formula, system, functional, remark, ΔE_seg from layer 5 to an adatom position (negative values favour segregation) [eV], energy change on moving the solute from the fifth atomic layer to a top-layer site that carries an adatom (negative if favourable) [eV], segregation energy to a threefold site of the outermost atomic layer from the fifth (negative values favor segregation) [eV], "seg. energy (5th → 3rd atomic plane, negative if the 3rd is preferred) [eV]"
bare (111)B face of GaAs reconstructed with 2×2 periodicity, "neutral Si atom on As's site, 1.66 nm² cell", rev-vdW-DF2//r2SCAN+rVV10, r2SCAN+rVV10 missed its lab check, 0.03, -0.07, 0.49, 0.03